bixbyite In₂O₃ (space group Ia-3), aluminum atom occupying an indium lattice site, charge +1, spin 1/2, on the In site with 6 O at a mean 2.19 Å, about C2 symmetry, nucleus: Al with 6 O at 1.93 to 2.00 Å, part of the defect, 1.93 Å from the atom with the most spin
functional: PBEsol on HSE06 geometries
remark: the isotropic part lacks core polarization
a_iso(²⁷Al): -23.0 MHz
axial hyperfine coupling constant b of ²⁷Al with A∥ = a + 2b: -0.70 MHz